* vanadium monoxide (100) in P4/nmm, #129, 9.8 Å thick layer: hybrid DFT (HSE06) (remark: doubtful: it includes the strain energy of another functional's geometry) γ_surf -0.18 J m-2
* Ca3Ga2Ge2 (010) in Immm, #71, 4.4 Å thick layer: DFT (r2SCAN) γ_surf 0.97 J m-2
* Mo2Rh2Pt5 in C2/m, (100) surface, 16.5 Å film: vdW-DF2 (remark: doubtful: it includes the strain energy of another functional's geometry) γ_surf 1.44 J m-2
* strontium chromate (001) in I4_1/a, #88, 12.3 Å thick layer: hybrid DFT (HSE06) γ_surf 0.36 J m-2